r2SCAN meta-GGA gives a (112) slab of SrNiIn4 in Cmcm a r2SCAN molecular adsorption energy of NH3 of -0.79 eV. HSE06 hybrid DFT gives Ti8O13 in R-3 a computed energy gap of 1.49 eV. RPBE predicts that a (001) slab of Nd5Te7 in C2/m (remark: on the first side of (001), next to Nd) has a DFT-RPBE energy of side-by-side H2O dissociation products of -0.56 eV. HSE06 hybrid DFT predicts that Al8SnGe7O28 in P1 has a heat of formation of -2.33 eV/atom. r²SCAN+U gives KGe2VO6 in C2/c a heat of formation of -2.12 eV/atom. HSE06 hybrid DFT predicts that K4Hf5O12 in P-3m1 has a computed E_g^dir of 4.73 eV. r2SCAN meta-GGA predicts that Cu5Ag3 in P4/mmm has a shear modulus G of 29 GPa and a modulus of elasticity of 82 GPa. PET-OMat corrected by r²SCAN predicts that Fe3Ir5 in Cmmm (temperature: 1600) has a spread in axial thermal expansivity (largest minus smallest) from 300 to 1600 K, by molecular dynamics with an interatomic potential corrected by density functional theory of 2.4 ×10⁻⁶ K⁻¹. HSE06 hybrid DFT gives Sr2LaTa3O11 in Immm a heat of formation of -3.21 eV/atom. r2SCAN meta-GGA gives a (001) slab of ScZr4N4 in I4/m a surface energy per unit area of 1.54 J/m2. HSE06 hybrid DFT predicts that Zr2SbN2 in P63/mmc has a computed energy gap of 0.00 eV. r2SCAN meta-GGA predicts that Zr3Ga2 in P4/mbm has a maximum on-site magnetic moment of 0.57 μB, a saturation magnetisation μ_0M_s of 0.00 T, an unsigned degree of spin polarisation at E_F of 0.00 % and an energy advantage of parallel spin alignment over the best alternative arrangement of -37 meV per magnetic atom. r2SCAN meta-GGA gives a (01-18) slab of MnNi4Ga3 in R-3m a WF of 4.75 eV. r2SCAN meta-GGA predicts that fergusonite samarium orthoniobate has an electronic dielectric permittivity ε_el (r2SCAN meta-GGA) of 4.49. r2SCAN meta-GGA predicts that NbNiP in Pnma has a cell volume per atom of 12.9 Å^3/atom. r2SCAN meta-GGA predicts that spinel AlV2O4 in Fd-3m has a net magnetization of 0.00 μB/atom. r²SCAN, against HSE06's band edges predicts that Na on the Cd site in HgCd4S5 in R3m has a donor ionisation energy (E_C − E_D) of 1.24 eV, a trap depth of the deepest defect level, relative to the nearest band edge of 0.27 eV and a dopant acceptor ionisation energy from the valence-band edge of 0.27 eV. r2SCAN meta-GGA predicts that Zn7Ta8WO28 in P1 has a theoretical density of 7.68 g/cm^3, a decomposition energy ΔE_d (compound minus competing phases) of 87 meV per atom and a cohesive energy per atom of 6.17 eV/atom. r2SCAN meta-GGA gives Cs2Bi2O5 in Imma (remark: with most of the surface rearranged) a surface energy weighted by Wulff facet area fractions of 0.29 J/m2, an area fraction of the dominant facet family in the Wulff shape of 32 % and a flatness of the equilibrium crystal shape of 1.18. an optimally tuned hybrid (PBE-based) predicts that AgCd2InS4 in Cm has a tuned short-range Fock exchange fraction α of 27.7 % and a second central moment of the Wannier function used in the tuning procedure of 2.19 Å². r2SCAN meta-GGA predicts that a (210) slab of NbRhGe in Pnma has a r2SCAN molecular adsorption energy of H2O of -0.95 eV. PET-MAD, on structures that it relaxed and DFT didn't predicts that a (0001) slab of Ba8Nb7O24 in P-3m1 (remark: on (0001), C next to Nb, H to O) has a co-adsorption energy of neighbouring CH4 fragments from a machine-learning interatomic potential at its own optimised geometries of 2.25 eV. As measured, ScP (Fm-3m) has a density of 3.28 g/cm³ (X-ray) and a cohesive energy of 1062 kJ/mol (heats of formation). r²SCAN+rVV10 predicts that rock-salt scandium monophosphide in Fm-3m has a theoretical density of 3.38 g/cm^3, a decomposition energy ΔE_d (compound minus competing phases) of -273 meV per atom, a cohesive energy per atom of 5.59 eV/atom and an electronic DOS g(E_F) of 0.10 per eV per atom. r²SCAN+rVV10 predicts that AgCuMgSnTe4 in I-4 has a net magnetization of 0.00 μB/atom. a fit to the RPA's screening (on r²SCAN's bands) predicts that Ag2Zn3F8 in C2/m has a screening parameter μ of 1.40 Å⁻¹. r2SCAN meta-GGA gives Ho6Ga2Al in Immm a heat of formation of -0.48 eV/atom. r2SCAN meta-GGA predicts that Zr2Ru5Si3 in R-3m has a net magnetization of 0.00 μB/atom. r²SCAN+U predicts that ScW12Mo11O48 in Cmmm has a theoretical density of 7.98 g/cm^3 and a decomposition energy ΔE_d (compound minus competing phases) of 0 meV per atom. r²SCAN+rVV10 gives HfVGe in P4/nmm a theoretical density of 10.25 g/cm^3, a decomposition energy ΔE_d (compound minus competing phases) of -77 meV per atom, a cohesive energy per atom of 5.95 eV/atom and an electronic DOS g(E_F) of 0.39 per eV per atom. r2SCAN meta-GGA predicts that a (001) slab of Zr3BN in Cmcm has a WF of 3.55 eV. r2SCAN meta-GGA predicts that a (11-20) slab of Nb10Ge7 in P-31m has a surface energy per unit area of 1.95 J/m2. r²SCAN+rVV10 predicts that the (010) surface of YAlSe3 in Cmc21 has a semilocal IP of 6.64 eV and an E_vac − E_CBM (semilocal DFT) of 4.41 eV.